Mg2GeO4 (Pbam), (010) surface, 13.5 Å film by HSE06 → calculated minimum direct band gap 5.126 eV [measured: Mg2GeO4 (spinel, Fd-3m): optical gap = 5.1 eV (film, spectroscopic ellipsometry)]